Task: estimate the transition-state theory on PBEsol with r2SCAN+rVV10's prefactor result for a single Na adatom on Si(111), with one Cl on each top Si atom (remark: the same calculation in r2SCAN+rVV10 missed its lab check on barriers).
Answer: adatom hop rate per path along the easy diffusion direction at 25 °C 1.4e+10 s⁻¹, adatom hop rate per path along the easy diffusion direction at 100 °C 4.4e+10 s⁻¹ and adatom hop rate per path along the easy diffusion direction at 250 °C 1.6e+11 s⁻¹

Task: estimate the rev-vdW-DF2 result for diffusion of the interstitial H along the coincidence interface of NiAl(110) with two sheets of graphene (supercell with 9:20 surface unit cells, rotation angle 30°, in-plane strains in graphene of 0.8% and -1.2%) (remark: the same calculation in r2SCAN missed its lab check; an idealized interface).
Answer: energy of the defect at the boundary minus that of the same defect in bulk NiAl -1.08 eV